[r2SCAN meta-GGA] amorphous oxide of In and Zn in the atomic ratio 1:1, O atom (bonded to 1 In and 2 Zn at 1.89 to 2.11 Å), quenched structure 7, no defects (remark: such values missed their lab check; a learned potential made the glass): quadrupole coupling C_Q of ¹⁷O = -4.43 MHz, field-gradient asymmetry η = 0.52
[r2SCAN meta-GGA] C at the Σ17 (530)[001] symmetric tilt grain boundary in bcc W, most stable interstitial site, one solute atom per 0.88 nm² (remark: this method missed its lab check): segregation energy from an interstitial site in bulk W (negative if bound) = -2.83 eV
[transition-state theory with Eckart tunneling on r2SCAN-D4//ωB97X-D3(BJ)] vapor-phase conversion of MoHCl3 and SiH4 into MoH2Cl2 and SiH3Cl by exchange of ligands (remark: not checked against measurements): log10 of the rate constant in cm³ molecule⁻¹ s⁻¹ (100 °C, high-pressure limit) = -25.4, log10 of the rate constant in cm³ molecule⁻¹ s⁻¹ (200 °C, high-pressure limit) = -22.8, log10 of the rate constant in cm³ molecule⁻¹ s⁻¹ (300 °C, high-pressure limit) = -21.0, log10 of the rate constant in cm³ molecule⁻¹ s⁻¹ (400 °C, high-pressure limit) = -19.8
[RPBE ΔSCF on r2SCAN+rVV10 geometries] clean, distorted cubic TaN(100) surface, F atom (bonded to Ta of the surface) of reacted CF3 (split into CF2 (on Ta) and F (on Ta)), adsorbate coverage of 0.65 per nm² (remark: not checked against measurements; the thin slab distorts; the surface is metastable, as it has a lower form; the slab is probably too thin, so it may be 0.4 eV off; other products may be lower): core-level F 1s binding-energy shift (relative to F bonded to H in gaseous HF, after adding the adsorbate-free surface's work function) = -6.91 eV
[HSE06-D3(BJ)//r2SCAN+rVV10] amorphous GaF3, reaction Ga* + 3 F* + 2 PMe3(g) → Ga vacancy + GaF3(PMe3)2(g) at a top Ga atom (originally bonded to 5 F), 1.39 nm² cell (remark: not checked against measurements; one site of one small amorphous model): overall reaction energy per atom removed = 0.27 eV
[HSE06-D3(BJ)] bare AlN(10-10), band of the antisymmetric Al-N stretch of N bonded to three Al and Hf (the 3rd highest in wavenumber of 3 such; one mode per cell) at the reacting site after the step Hf(NMe2)4 → Hf(NMe2)3* + NMe2*, 0.9 nm² cell (remark: not checked against measurements; this method's intensities are noisy here, and weak ones by twofold or more; the product may have lower forms): infrared intensity (per cell, field normal to the surface) = 2.2 km/mol
[r2SCAN meta-GGA] near-interfacial V_O defect containing 2 added H atoms, a-ZrO2 on a-SiO2, in the amorphous ZrO2, 1.2 Å away from interface 1 (remark: one site in one model; shallow levels aren't counted; the passivant doesn't stay bonded at the defect; the defect moves or rebonds away from this site; a nearby site is lower; a lower state of another sort isn't counted): stable charge with the Fermi level at the VBM of amorphous ZrO2 = 4 e, stable charge with the Fermi level at the CBM of amorphous ZrO2 = 0.00 e
[PBEsol (partly with r2SCAN force constants) + T-matrix and Boltzmann transport] monoclinic HfO2 (P21/c), Ni on Hf's site, charge -2, 2 unpaired electrons, no free-carrier scattering, averaged over directions (remark: the same calculation in r2SCAN missed its lab check on dopants that give free carriers; the defect's scattering is probably a little low; leaves out scattering by the defect's spin or reorientation; the host's anharmonic force constants fit less well than usual): lattice thermal conductivity at 300 K (1e17 defects/cm³) = 13.1 W/(m K), lattice thermal conductivity at 300 K (1e18 defects/cm³) = 13.1 W/(m K), lattice thermal conductivity at 300 K (1e19 defects/cm³) = 12.8 W/(m K), lattice thermal conductivity at 300 K (1e20 defects/cm³) = 10.7 W/(m K), lattice thermal conductivity at 300 K (1e21 defects/cm³) = 5.71 W/(m K)
[PBEsol on HSE06 geometries] baddeleyite (ZrO2), yttrium–niobium defect pair (Y_Zr–Nb_Zr), defect charge +1, electron spin 1/2, point symmetry ~C1: net spin on all the Nb atoms = 0.00 electrons, net spin on all the O atoms = 1.06 electrons, net spin on all the Y atoms = 0.00 electrons, net spin on all the Zr atoms = -0.05 electrons
[PBEsol ΔSCF on HSE06 geometries] Al2SiO5-on-GaN heterostructure with (0001) substrate orientation, N atom (bonded to 1 Ge at 1.81 Å and 3 Ga at 1.98 to 2.13 Å; bonded to the added Ge; 1.5 Å into the GaN from the interface at the Ga face (0001) of GaN) at a Ga dangling bond (backed by three N) with Ge in place of the Ga (charge +2; 1.3 Å into the GaN from the interface at the Ga face (0001) of GaN) in a stack (remark: atoms' shifts narrowly missed their lab check; one small model of the interface): core-level N 1s binding-energy shift (relative to the mean line inside the GaN without the defect) = 1.83 eV, initial-state part of the N 1s shift (relative to the mean line inside the GaN without the defect) = 1.93 eV, final-state (screening) part of the N 1s shift (relative to the mean line inside the GaN without the defect) = -0.10 eV
[LAK on r2SCAN geometries] amorphous oxide of In and Zn in the atomic ratio 1:2, In atom (bonded to 4 O and 1 H; to 5 O without the defect; 2.33 Å from the defect) at an O vacancy holding one H (charge +1; as H on metal; the missing O was bonded to 2 In and 1 Zn; nearest metals Zn at 1.8 Å, In at 2.0 Å, In at 2.3 Å, In at 3.2 Å and Zn at 3.5 Å) (remark: such values missed their lab check, which had only other elements; a learned potential made the glass): quadrupole coupling C_Q of ¹¹⁵In = 160 MHz
[r2SCAN meta-GGA] H-terminated Si0.5Ge0.5(100)-(2×1), one H per dimer atom, with added O at 0.8 nm⁻², recoil ejection of SiHO from the surface, kick along the outward normal to the group SiHO as a whole with ligands that it shared with its neighbours, which has 1 Si-Si, 1 Si-Ge and 1 O-Si bonds to the surface and whose Si lies 1.38 Å below the highest atom, 1.22 nm² cell at 0 K (remark: Bader's method divides the host's own bonds unreliably): Bader charge of the kicked Si (before the kick) = 1.55 e, mean Bader charge of the Ge bonded to it (before the kick) = 0.07 e, mean Bader charge of the Si bonded to it (before the kick) = 0.63 e
[ωB97X-D3(BJ)] transition state of the gas-phase oxidative addition TaHCp2 + NH3 → TaH2(NH2)Cp2, singlet PES: magnitude of the imaginary frequency = 1372 cm-1, total Hirshfeld charge on the first reactant's atoms = 0.12 e
[HISS] interstitial H near the interfaces of the ZrO2/SiO2 stack on Si(001), 1.3 Å into the amorphous SiO2 from interface 1, the upper (001) face of Si against SiO2, bonded to 1 O at charge +1, bonded to 1 Si at charge -1 (remark: one site in one model; its rebonding leaves an atom further out short of a bond; not converged with the cell's size; its depth differs with its charge; the same calculation in HSE06 missed its lab check): effective correlation energy U (charge 0) = 0.28 eV
[r2SCAN on PBEsol geometries] Ru (P63/mmc), randomly placed Rh atoms on Ru sites, 25.0 per 100 lattice sites: rough share of the projected density of states at the Fermi level (on Ru) = 74 %, rough share of the projected density of states at the Fermi level (on Rh) = 26 %
[transition-state theory on rev-vdW-DF2//r2SCAN+rVV10] SiO2(101) (α-cristobalite, 4.9 single silanols/nm²), reaction O-H* + SnBr4 → O-SnBr3* + HBr (first ligand exchange), periodic cell with a 1.63 nm² cross section (remark: r2SCAN+rVV10 missed its lab check on barriers; the products lie above the transition state): log10 of the rate constant of crossing the barrier in s⁻¹ (from the adsorbed state, 300 °C) = 5.5, log10 of the rate constant of crossing the barrier in s⁻¹ (from the adsorbed state, 400 °C) = 6.4
[HSE06 hybrid DFT] C (Fd-3m), Ge on C's site next to a vacancy of C, charge +1, spin 1/2, about C2h symmetry, nucleus: C with 4 C at 1.51 to 1.55 Å, 1.51 Å from the atom with the most spin, mean of 4 alike: isotropic ¹³C hyperfine coupling a = -7.34 MHz, axial ¹³C hyperfine coupling b (A∥ = a + 2b) = 1.76 MHz, net spin on the atom (in its Voronoi cell) = 0.005 electrons, net s spin on the atom (in its PAW sphere) = -0.001 electrons, net p spin on the atom (in its PAW sphere) = 0.002 electrons
[HISS] As vacancy with added H near the interface of Al2O3 on cation-terminated In0.5Ga0.5As(001), 4.9 Å below interface 1 on the In0.5Ga0.5As side, top Al2O3/cation-terminated In0.5Ga0.5As(001) interface (remark: one site in one model; a metastable level in HSE06; the same calculation in HSE06 missed its lab check): transition level above valence band of In0.5Ga0.5As (+2/+1) = 0.74 eV, transition level above valence band of In0.5Ga0.5As (+1/0) = 0.30 eV
[HSE06 on r2SCAN geometries] amorphous phase of In-Ga-Zn-O with 1:3:2 cation stoichiometry, In atom (bonded to 5 O; 3.70 Å from the defect) at interstitial H (charge +1; as a hydroxyl; nearest metals Ga at 2.5 Å, Ga at 2.5 Å, Ga at 3.3 Å, Zn at 3.4 Å and Ga at 3.5 Å) (remark: such values missed their lab check, which had only other elements; a learned potential made the glass): quadrupole coupling C_Q of ¹¹⁵In = -320 MHz
[RPBE//rev-vdW-DF2] Ir(acac)3 adsorbed on Ir(211) precovered with 5.5 O per nm², 1.82 nm² cell, acac: acetylacetonate (remark: the same calculation in rev-vdW-DF2 missed its lab check on clean surfaces; the layer rearranges into a higher form than its reference, and a lower one may exist; the search may have missed a lower arrangement of the layer): adsorption energy (negative if bound) = 1.40 eV, change in adsorption energy from the clean surface (positive if weaker) = 1.74 eV
[PBEsol on HSE06 geometries] argutite (GeO2), osmium dopant on a germanium site (Os_Ge), charge 0, spin 1, about D2h symmetry, nucleus: O with 2 Ge at 1.88 Å and 1 Os at 1.95 Å, 1.95 Å from the atom with the most spin, mean of 2 alike: isotropic ¹⁷O hyperfine coupling a = 1.91 MHz, axial ¹⁷O hyperfine coupling b (A∥ = a + 2b) = -5.49 MHz, quadrupole coupling eQVzz/h of ¹⁷O = 6.89 MHz, net spin on the atom (in its Voronoi cell) = 0.109 electrons
[PBEsol ΔSCF on r2SCAN geometries] ordered Hf0.5Zr0.5O2 (Pc), vacancy–lanthanum defect pair (Va_O–La_Hf), polar orthorhombic phase, Hf and Zr in alternate (001) planes, charge +1, on the O site with 2 Hf at 2.04 to 2.13 Å and 1 Zr at 2.17 Å, atom: Zr with 6 O at 2.02 to 2.17 Å, 2.4 Å from the defect (remark: such values missed their lab check, which had only other elements): core-level Zr 3d binding-energy shift (relative to the perfect crystal) = 0.13 eV
[r2SCAN+rVV10] (111) surface of germanium with every outermost atom terminated by a single hydrogen atom, etch step (*Ge)Ge(OH)3 + H2O(g) → *GeH + Ge(OH)4(g) (H2O breaking the last Ge-Ge back bond; once the site has reacted with 2 H2O), periodic slab with a lateral area of 1.25 nm² (remark: its k-points omit Γ, so the gap may be too wide; may include the relief of strain in an etched pit): highest occupied level of the slab (after the step, with any gaseous product gone, relative to vacuum) = -4.71 eV, lowest unoccupied level of the slab (after the step, with any gaseous product gone, relative to vacuum) = -3.15 eV
[rev-vdW-DF2//r2SCAN+rVV10] OH-covered a-Ta2O5 with 4.7 OH nm⁻², reaction O-Hf(NMe2)3* + H2O → O-Hf(NMe2)2(OH)* + HNMe2 (co-reactant's ligand exchange; following O-H* + Hf(NMe2)4 → O-Hf(NMe2)3* + HNMe2; the grafted Hf is bonded to one O and one OH of the surface), 1.27 nm² slab cell (remark: r2SCAN+rVV10 missed its lab check on barriers; a barrierless path may exist; a lower path may exist; one patch of a glass that a learned potential made; other bonds change too; the starting surface has a lower form): reverse barrier (from the adsorbed products) = 0.98 eV, overall barrier (largest rise from any state to a later one, desorption included) = 0.45 eV
[r2SCAN meta-GGA] alpha-GaN, boron–boron defect pair (B_Ga–B_Ga), charge +1, C1 symmetry, local vibrational mode: the 5th highest of 13 found about its light atoms (remark: further local modes may be missing; may lie within the host's longitudinal optical band): isotope shift of the harmonic wavenumber (¹⁰B in place of ¹¹B at both of the defect's B) = 16.7 cm-1
[RPBE] diffusion of the Si vacancy along the coincidence interface of tetragonal MoSi2(110) with Ta-terminated WC-type TaN(0001), commensurate 4:9 interface supercell, rotated 0.1°, TaN strained 2.8%/2.5% (remark: the same calculation in r2SCAN missed its lab check; an idealized interface): segregation energy from the same defect in bulk MoSi2 (negative if bound) = -1.30 eV
[RPBE//rev-vdW-DF2] dissociation of adsorbed MoOBr4 into MoBr4* and O* on Si-terminated Mo5Si3(110) (remark: the barrier may be far too high, as the path may not begin at the reactant's lowest pose): activation barrier from the adsorbed reactant = 0.82 eV, energy of the transition state relative to the gas-phase reactant = -1.01 eV
[r2SCAN meta-GGA] PdSi (Pnma), MnP-type, b < a < c, uniaxial tension along [010], all other stress components relaxed: true tensile stress (at 1% tensile strain) = 0.85 GPa, true tensile stress (at 2.5% tensile strain) = 2.26 GPa, true tensile stress (at 5% tensile strain) = 4.95 GPa, true tensile stress (at 7.5% tensile strain) = 7.39 GPa, true tensile stress (at 10% tensile strain) = 9.66 GPa, true tensile stress (at 12.5% tensile strain) = 12.0 GPa
[r2SCAN+rVV10] antipolar orthorhombic (Pbca) Hf0.5Zr0.5O2 with La on 12.5% of the cation sites and compensating vacancies on 3.12% of the O sites, clamped to the polar phase's (001) plane at -2% biaxial strain, in its own lowest orientation, one quasi-random Hf14Zr14La4O62 cell: effective coordination number of O = 3.2, mean bond length of O = 2.144 Å
[HSE06-D3(BJ)//r2SCAN+rVV10] hydroxylated α-Al2O3(1-102), with 4.1 terminal OH and 4.1 bridging OH per nm², etch step *Al + *OH + HF(g) → *Al-F + H2O(g) (HF turning OH into H2O), 1.22 nm² cell (remark: not checked against measurements; a better way to the gas may need less; no saddle was found): overall barrier (largest rise from any state to a later one, desorption included) = 1.73 eV
[r2SCAN+rVV10//rev-vdW-DF2] the reaction AlH(Me-amd)* → Al(Me-amd)* + H* on Al/Ru-terminated RuAl(110), Me-amd: N,N'-dimethylacetamidinate (remark: this method puts whole depositions too far uphill; the slab's lower magnetic state isn't used): reaction energy (each species adsorbed separately) = 0.14 eV
[LAK on r2SCAN geometries] amorphous oxide of Ga and Zn in the atomic ratio 1:1, O atom (bonded to 1 Ga and 3 Zn; 3.86 Å from the defect) at an O vacancy holding one H (charge -1; as H on metal; the missing O was bonded to 2 Ga and 2 Zn; nearest metals Ga at 1.1 Å, Ga at 1.7 Å, Zn at 2.3 Å, Zn at 2.4 Å and Zn at 3.5 Å) (remark: such values missed their lab check; a learned potential made the glass; metals trap two of the electrons): quadrupole coupling C_Q of ¹⁷O = 4.02 MHz